DFT results

* SiOC(CF₃)(CHC(CF₃)(O)) on Ir(100): rev-vdW-DF2 (remark: some starts fell apart, so it may be short-lived) total net Bader charge summed over the adsorbate atoms 0.40 e, Δφ on adsorption at 1.86 nm² per adsorbate 0.03 eV, highest unscaled harmonic adsorbate frequency ω_max 3004 cm^-1
* NO adsorbed on ethylbenzene-precovered Mo(110) (1.7 PhEt/nm²), 1.75 nm² cell, PhEt: ethylbenzene: rev-vdW-DF2 (remark: the search may have missed a lower arrangement of the layer) total net Bader charge summed over the adsorbate atoms -1.46 e, adsorption-induced work function shift Δφ 0.11 eV, highest unscaled harmonic adsorbate frequency ω_max 665 cm^-1
* C₂H₅ adsorbed on ethylbenzene-precovered Ru(0001) (1.3 PhEt/nm²), 1.59 nm² cell, PhEt: ethylbenzene: rev-vdW-DF2 total net Bader charge summed over the adsorbate atoms -0.32 e, adsorption-induced work function shift Δφ -0.18 eV, highest unscaled harmonic adsorbate frequency ω_max 3009 cm^-1